Simulation summary

Calculations on the elementary step Si2H6(ads) + I(ads) → SiH3SiH2(ads) + HI(ads) on the Si-terminated (10-12) surface of NbSi2 with optB88-vdW//rev-vdW-DF2 (remark: not checked against measurements) yield a reaction energy (each species adsorbed separately) of 0.97 eV.
Calculations on the surface reaction AlH3Cl* + TiCl3* → TiHCl3* + AlH2Cl* on the Al-terminated γ-TiAl(110) surface with RPBE//rev-vdW-DF2 (remark: this method puts whole depositions too far uphill; a bond is so stretched that an adsorbate may be little more than its pieces; may include the slab's own magnetism) yield a reaction energy (each species adsorbed separately) of -0.19 eV.
With r²SCAN+rVV10//rev-vdW-DF2, we obtain for SiI3CH3(a) → CH3(a) + SiI3(a) on the Si-terminated (111) surface of TiSi2 with the C54 structure (remark: not checked against measurements) a reaction energy (each species adsorbed separately) of -0.42 eV.
Calculations on the reaction Ni(EtCp)2* + H* → Ni(EtCp)* + EtCpH* on Ni-terminated δ-Ni2Si(100) (axes b < a < c) (EtCpH: 1-ethylcyclopentadiene) with r²SCAN+rVV10//rev-vdW-DF2 (remark: this method puts whole depositions too far uphill) yield a reaction energy (each species adsorbed separately) of -2.98 eV.
Calculations on the reaction CH2NH2* → CHNH2* + H* on Si-terminated ZrSi2(021) (axes c < a < b) with RPBE//rev-vdW-DF2 (remark: not checked against measurements) yield a reaction energy (each species adsorbed separately) of 0.38 eV.
Calculations on the reaction O-H* + Hf(NMe2)4 → O-Hf(NMe2)3* + HNMe2 (Hf(NMe2)4 = tetrakis(dimethylamido)hafnium) at a full inhibitor layer of butyltrihydroxysilane (bound by Si(nBu)(OH)3 + H* → SiC4H11O2* + H2O; 2.8 per nm²) on a-SiO2 slab with 4.1 surface OH per nm² (1.45 nm² supercell) with r²SCAN+rVV10 (remark: not checked against measurements; one patch of a glass that a learned potential made; the slab has a lower form) yield a reaction energy (from the separated reactants to the adsorbed products) of -1.22 eV.
Calculations on the reaction CH3C(O)2CHC(C)O* + O* → CH3C(O)2CC(C)O* + OH* on Mo(110) with RPBE//rev-vdW-DF2 (remark: not checked against measurements) yield a reaction energy (each species adsorbed separately) of 1.32 eV.
With r²SCAN+rVV10, we obtain for the reaction SiH2Cl* → SiH2* + Cl* (decomposition of an adsorbed fragment; the group's Cl moves to a surface Si atom that is three or more bonds from its site, and its Si atom bonds to a surface Si atom that is two bonds from its site) at the two atoms of one dimer (Si-SiH2Cl and Si-Cl) on otherwise clean Si(001)-2×1 with one P atom occupying the closest equivalent top site that is not bonded to the site (2.36 nm² surface cell) (remark: not checked against measurements) a reaction energy (to the product, at the best site found) of -0.95 eV.